Simulation summary

crystal	space group	case	method	result
monoclinic VNbO4	P2_1, no. 4	-	r2SCAN	hole effective mass (harmonic mean over directions) 1.995 m0; highest spin moment of any atom 1.437 μ_B
ferroelectric orthorhombic zirconia	-	+1% biaxial strain in (001), no Poisson relaxation	PBEsol	hole effective mass (harmonic mean over directions) 1.907 m0; strain-induced change in total energy 3.482 meV per atom; mean in-plane stress (negative in compression) 4.839 GPa
orthorhombic H2Mg2SiO5	Imm2, no. 44	-	revTPSS	hole effective mass (harmonic mean over directions) 6.619 m0
monoclinic SnGeSiS6	P2, no. 3	-	PBEsol	hole effective mass (harmonic mean over directions) 1.250 m0